Computed values

reactant complex (RC) for WCl5 + CH3C(O)OH → W(CH3C(O)O)Cl4 + HCl (protolysis, gas phase), in the doublet electronic state
functional: ωB97X-D3(BJ)
S − S(separated reactants) at 298 K and 1 bar: -165.1 J/(mol K)
net Hirshfeld charge on the first reactant moiety: -0.20 e
net spin population on the first reactant fragment: 0.97

reactant complex of the gas-phase abstraction Rh(EtCp)(CO)2 + CH3 → Rh(cyclo[C(CH2CH2)CHCHCHCH])(CO)2 + CH4, in the doublet electronic state
functional: ωB97X-D3(BJ)
S − S(separated reactants) at 298 K and 1 bar: -93.9 J/(mol K)
net Hirshfeld charge on the first reactant moiety: 0.01 e
net spin population on the first reactant fragment: 0.02

intermediate of the gas-phase protolysis MoCp2Cl2 + N2H4 → Mo(NH2NH)Cp2Cl + HCl, multiplicity = 1, with the newly formed Mo-N bond, the pre-existing H-N bond and no other reacting bond
functional: ωB97X-D3(BJ)
S − S(separated reactants) at 298 K and 1 bar: -183.5 J/(mol K)
net Hirshfeld charge on the first reactant moiety: -0.14 e

exit-channel complex of the gas-phase protolysis Ta(N(CH3)2)5 + HI ⟶ Ta(N(CH3)2)4I + HN(CH3)2, 2S+1 = 1
functional: ωB97X-D3(BJ)
S − S(separated reactants) at 298 K and 1 bar: -173.1 J/(mol K)
net Hirshfeld charge on the first reactant moiety: 0.18 e

pre-reactive complex for the protonolysis reaction Pt(CH3)F(CO)2 + HF → PtF2(CO)2 + CH4 in the gas phase, 2S+1 = 1
functional: ωB97X-D3(BJ)
S − S(separated reactants) at 298 K and 1 bar: -122.5 J/(mol K)
additional inter-reactant F–H bond distance: 1.51 Å
Mayer bond order for the additional inter-reactant F-H bond: 0.14
net Hirshfeld charge on the first reactant moiety: 0.15 e

pre-reactive complex for the protonolysis reaction Mo(OH)3F3 + H2O → Mo(OH)4F2 + HF in the gas phase, 2S+1 = 1
functional: ωB97X-D3(BJ)
S − S(separated reactants) at 298 K and 1 bar: -131.0 J/(mol K)
additional inter-reactant H–O bond distance: 1.60 Å
Mayer bond order for the additional inter-reactant H-O bond: 0.18
net Hirshfeld charge on the first reactant moiety: -0.12 e

pre-reactive complex for the protonolysis reaction GaF3 + PH3 → Ga(PH2)F2 + HF in the gas phase, 2S+1 = 1
functional: ωB97X-D3(BJ)
S − S(separated reactants) at 298 K and 1 bar: -132.7 J/(mol K)
net Hirshfeld charge on the first reactant moiety: -0.39 e

precursor complex in the gas-phase ligand metathesis of ReCl5 with AlI3 giving ReCl4I and AlClI2, triplet state
functional: ωB97X-D3(BJ)
S − S(separated reactants) at 298 K and 1 bar: -162.9 J/(mol K)
net Hirshfeld charge on the first reactant moiety: 0.35 e
net spin population on the first reactant fragment: 1.98

reactant complex of the gas-phase abstraction Co(tmeda)Cl2 + OH → Co(CH3N(CH3)CH2CHN(CH3)CH3)Cl2 + H2O, triplet; tmeda: tetramethylethylenediamine
functional: ωB97X-D3(BJ)
remark: spin-contaminated
S − S(separated reactants) at 298 K and 1 bar: -177.2 J/(mol K)
additional inter-reactant Co–O bond distance: 1.77 Å
Mayer bond order for the additional inter-reactant Co-O bond: 1.09
net Hirshfeld charge on the first reactant moiety: 0.20 e
net spin population on the first reactant fragment: 1.89

intermediate of the gas-phase abstraction IrF6 + GeH3 → IrF5 + GeH3F, triplet, with both the old and the new bonds, off the path
functional: ωB97X-D3(BJ)
S − S(separated reactants) at 298 K and 1 bar: -122.8 J/(mol K)
net Hirshfeld charge on the first reactant moiety: -0.39 e
net spin population on the first reactant fragment: 2.00

intermediate in the gas-phase ligand-exchange reaction PtCl2(CO)2 + GeH4 → PtHCl(CO)2 + GeH3Cl, spin singlet, Pt-Cl retained and Pt-H formed, other reacting bonds absent
functional: ωB97X-D3(BJ)
S − S(separated reactants) at 298 K and 1 bar: -126.9 J/(mol K)
additional inter-reactant Pt–Ge bond distance: 2.43 Å
Mayer bond order for the additional inter-reactant Pt-Ge bond: 0.70
additional inter-reactant Cl–H bond distance: 3.96 Å
Mayer bond order for the additional inter-reactant Cl-H bond: 0.14
net Hirshfeld charge on the first reactant moiety: -0.02 e

reactant complex of the gas-phase addition Mo((CH3)3CN)2Cl2 + CH3OH → Mo((CH3)3CNH)((CH3)3CN)(CH3O)Cl2, 2S+1 = 1
functional: ωB97X-D3(BJ)
S − S(separated reactants) at 298 K and 1 bar: -169.9 J/(mol K)
net Hirshfeld charge on the first reactant moiety: -0.14 e

intermediate in the gas-phase reaction ZrF4 + SiHCl3 → Zr(SiCl3)F3 + HF, multiplicity = 1, with the newly formed H-F bond, the pre-existing Zr-F bond and no other reacting bond
functional: ωB97X-D3(BJ)
S − S(separated reactants) at 298 K and 1 bar: -144.2 J/(mol K)
additional inter-reactant Zr–Cl bond distance: 2.66 Å
Mayer bond order for the additional inter-reactant Zr-Cl bond: 0.45
net Hirshfeld charge on the first reactant moiety: -0.11 e

the product complex of the gas-phase protolysis Ru(MeCp)2 + CH3OH → Ru(CH3O)(MeCp) + MeCpH, singlet; MeCpH: 1-methylcyclopentadiene
functional: ωB97X-D3(BJ)
S − S(separated reactants) at 298 K and 1 bar: -169.5 J/(mol K)
net Hirshfeld charge on the first reactant moiety: 0.27 e

an intermediate of the gas-phase ligand exchange SnCl2 + AlI3 → SnClI + AlClI2, singlet, with both the old and the new bonds
functional: ωB97X-D3(BJ)
S − S(separated reactants) at 298 K and 1 bar: -166.1 J/(mol K)
net Hirshfeld charge on the first reactant moiety: 0.07 e

reactant complex of the gas-phase abstraction Ru(CH2CHCHCH2)(PhEt) + Br → Ru(cyclo[C(CHCH3)CHCHCHCHCH])(CH2CHCHCH2) + HBr, doublet; PhEt: ethylbenzene
functional: ωB97X-D3(BJ)
S − S(separated reactants) at 298 K and 1 bar: -85.6 J/(mol K)
additional inter-reactant Ru–Br bond distance: 2.46 Å
Mayer bond order for the additional inter-reactant Ru-Br bond: 0.78
net Hirshfeld charge on the first reactant moiety: 0.37 e
net spin population on the first reactant fragment: 0.93

reactant complex (RC) for Ga(CH3)3 + CH3C(O)OH → Ga(CH3C(O)O)(CH3)2 + CH4 (protolysis, gas phase), 2S+1 = 1
functional: ωB97X-D3(BJ)
S − S(separated reactants) at 298 K and 1 bar: -161.0 J/(mol K)
net Hirshfeld charge on the first reactant moiety: -0.18 e

reactant complex of the gas-phase oxidative addition Rh(EtCp) + H2O → RhH(EtCp)(OH), triplet state
functional: ωB97X-D3(BJ)
S − S(separated reactants) at 298 K and 1 bar: -120.7 J/(mol K)
net Hirshfeld charge on the first reactant moiety: -0.17 e
net spin population on the first reactant fragment: 1.96